Calculated properties

Task: estimate the RPBE result for the (001) Pt₅MgAs surface in P4/mmm (remark: on (001), next to Pt).
Answer: RPBE activation energy for H₂ dissociation from the gas phase 0.58 eV, transition-state energy ETS for dissociative adsorption of H₂ with the RPBE functional 0.58 eV and RPBE dissociative adsorption energy of H₂ (adjacent fragments) -0.35 eV